At the TASK level, zinc substituting for aluminum near the interface of amorphous Al2O3 on amorphous InGaZn4O7 (a-Al2O3 side, 0.9 Å from interface 2, site with 5 O nearest neighbors) (remark: one site in one model; the glass itself may hold the carrier; not converged with the cell's size; the same calculation in HSE06 missed its lab check) shows a defect level (0/-1) above E_V of a-InGaZn4O7 of 0.23 eV.
At the TASK level, N on O's site near the interface of amorphous HfO2 on amorphous InGaZn4O7 (4.0 Å into the amorphous InGaZn4O7 from interface 2, at a site bonded to 1 Ga + 2 Zn) (remark: one site in one model; a metastable level in HSE06; the glass itself may hold the carrier; includes a wider rearrangement of the stack; not converged with the cell's size; the same calculation in HSE06 missed its lab check) shows a defect level (+4/+3) above E_V of a-InGaZn4O7 of 0.18 eV.